Computed values

Ba<sub>4</sub>Mn<sub>2</sub>O<sub>7</sub> (Cmce, #64) by r2SCAN → bulk elastic modulus 96 GPa
VW3C4 (P63mc) by PBEsol → bulk elastic modulus 381 GPa
WMo<sub>2</sub>C<sub>3</sub> (P-62m, #189) by r2SCAN → bulk elastic modulus 377 GPa
LiGdCu<sub>8</sub>Sb<sub>6</sub>F<sub>48</sub> (Fm-3m, #225) by r2SCAN → bulk elastic modulus 44 GPa